crystal & space group & system & functional & remark & result & experimental value \\
\hline
Hf2NbO6 & P42/mnm & - & r2SCAN & - & density of states within about 0.4 eV of the Fermi energy 0.522 states/eV per atom & - \\
Pb4SSe2Te & C2/m & +0.75% biaxial strain in the (001) plane & rev-vdW-DF2 & doubtful & average electron effective mass 0.12 m_e & - \\
gamma-Ni2SiO4 & - & - & HSE06 & - & cell length a 8.048 Å; crystal density 5.337 g/cc; mean nearest-neighbour distance 1.772 Å; smallest first-neighbour distance of silicon 1.655 Å; longest Si–neighbour distance in the first coordination sphere 1.655 Å & a = 8.043 Å (γ (spinel), 296 K, X-ray diffraction), density = 5.35 g/cm³ (spinel) \\
Ag2TaHf5 & P-4m2 & +1.2% uniaxial strain along [001] & r2SCAN & - & density of states within about 0.2 eV of the Fermi energy 0.865 states/eV per atom; strain energy per atom 1.982 meV/atom; tension-positive uniaxial stress 2.664 GPa & - \\
MoWMg2 & P4mm & - & RPA@r²SCAN & - & E_form 0.3 eV atom⁻¹ & - \\
InPu2Si & P4/mmm & - & PBEsol & not the ground state & atomic volume 22 A^3/atom & - \\
SrRa4Te5 & R-3m & - & PBEsol & - & directionally averaged hole effective mass (harmonic mean) 0.365 m_e & - \\
BiGa2SbO8 & Immm & - & PBEsol & - & min. optical phonon freq. at Γ (imag. as negative) 65.04 cm^-1 & - \\